Simulation summary

## (100) surface of β-ZrF4, ligand transfer F* + Ga(NMe2)3 → NMe2* + GaF(NMe2)2, which hands NMe2 to a top Zr atom (originally bonded to 6 F), cell area 1.54 nm²
r2SCAN+rVV10 results
length of the newly formed N-Zr bond in the product: 1.97 Å